Calculated properties

DFT (r2SCAN) run on orthorhombic Cu2MgSe2 (#58) finished: cell volume per atom = 18.1 Å³/atom